LAK on r2SCAN geometries predicts that a Ga atom (bonded to 4 O; to 5 O without the defect; 2.44 Å from the defect) at an O vacancy (charge +2; the missing O was bonded to 1 In and 2 Ga; nearest metals Ga at 2.4 Å, Zn at 2.7 Å, Ga at 2.7 Å, In at 2.8 Å and Zn at 2.8 Å) in InGaZnO4 (amorphous, quench rate = 3 K/ps) (remark: such values missed their lab check; a learned potential made the glass; the sign means little, as η is near 1) has a ⁷¹Ga NMR quadrupolar coupling parameter C_Q of -14.0 MHz.
ωB97M-V//r2SCAN+rVV10 with a CCSD(T) cluster correction predicts that the reaction O-SiHCl2* + H2O → O-SiHCl(OH)* + HCl (co-reactant's ligand exchange; following O-H* + SiHCl3 → O-SiHCl2* + HCl; the grafted Si is bonded to one O of the surface) on amorphous SiO2 with 4.1 OH/nm² (1.45 nm² surface cell) (remark: not checked against measurements; one patch of a glass that a learned potential made) has an adsorption energy prior to reaction, negative for binding of -0.52 eV, a reaction energy from separated reactants to separated products of -0.26 eV, a reaction energy excluding product desorption (separated reactants to adsorbed products) of -0.59 eV and an energy required to desorb the gaseous product of 0.33 eV.
rev-vdW-DF2 predicts that an ordered monolayer of the carboxylic acid C12H24O3 (R-COOH → RCOO* + ½ H2, R = 11-hydroxyundecyl) on bare Ru(0001) (3.97 molecules per nm², 1 per cell) (remark: this kind of calculation missed its lab check; such tilts were far too large) has a tilt angle of the tails relative to the surface normal of 48 degrees.